We ran PBE0-1/3 on LiInSnTe3Se in P1, #1 and found that its lowest Γ-point phonon frequency excluding acoustic modes (imaginary reported as negative) is 46.94 cm-1.
When InAl4AsSb4 in R3m, #160 is calculated with SOGGA, the lowest Γ-point phonon frequency excluding acoustic modes (imaginary reported as negative) is 28.22 cm-1.
We ran DFT (PBEsol) on T′-La2CuO4 in I4/mmm, #139 (-2.25% equibiaxial strain in (100)) and found that its lowest Γ-point phonon frequency excluding acoustic modes (imaginary reported as negative) is 124.8 cm-1.
We ran PET-OMat-S (machine-learned potential) on Ge4Si3C in Pm, #6 (-2.4% equibiaxial strain in (100)) and found that its lowest Γ-point phonon frequency excluding acoustic modes (imaginary reported as negative) is 29.54 cm-1.
We ran DFT (PBEsol) on Ag2B in Pnnm, #58 and found that its lowest Γ-point phonon frequency excluding acoustic modes (imaginary reported as negative) is -96.70 cm-1.
When alpha-ThSi2-type LaGe2 in I41/amd is calculated with r2SCAN meta-GGA, the lowest Γ-point phonon frequency excluding acoustic modes (imaginary reported as negative) is 59.45 cm-1.
We ran DFT (PBEsol) on tetragonal zircon BiVO4 in I41/amd (+0.8% biaxial strain in the (001) plane) and found that its lowest Γ-point phonon frequency excluding acoustic modes (imaginary reported as negative) is 70.14 cm-1, its ε∞ (isotropic average) is 5.724, its directionally averaged long-wavelength refractive index is 2.393 and its signed birefringence (nε − nω) is 0.368. As measured, unstrained BiVO4 (phase not stated) has a refractive index of 2.45 (at 670 nm, mean index).
When BaLuCu2Ge2 in P-3m1 is calculated with PET-OMat-S (machine-learned potential), the lowest Γ-point phonon frequency excluding acoustic modes (imaginary reported as negative) is 65.42 cm-1.